Simulation summary

* TmCu4Ag in F-43m, No. 216: r2SCAN V/N 14 Å3/atom